First-principles data

LiGaSSe in I212121
functional: DFT (r2SCAN)
calculated band gap: 3.15 eV